Computed values

[r2SCAN] SrB2TeO6 (space group #2), without spin polarization: computed band gap = 3.4 eV
[r²SCAN+U] NaFe2CrOF8 (space group #62): computed band gap = 2.7 eV
[r2SCAN] TmSc3O6 (space group #54) (remark: 4f levels left out): computed band gap = 4.6 eV
[r²SCAN+U] V2SiO6 (space group P21): computed band gap = 0.3 eV
[HSE06] KTcO(AsO4) (space group #15): computed band gap = 2.3 eV
[r²SCAN+rVV10] Fe2SiO3Se (space group #57): computed band gap = 0.7 eV
[r²SCAN+U] Ni2InAlO5 (space group #12): computed band gap = 2.2 eV
[GW (G₀W₀@HSE06)] K2HgZnH4 (space group #121): computed band gap = 5.1 eV
[r²SCAN+D4] GaSbPo2 (space group #166): computed band gap = 0.0 eV
[HSE06] BaTcO3 (space group P63mc): computed band gap = 2.6 eV
[r2SCAN] CaMn2GeN4 (space group #7): computed band gap = 0.0 eV
[r2SCAN] BiRhO4 (space group #109): computed band gap = 0.0 eV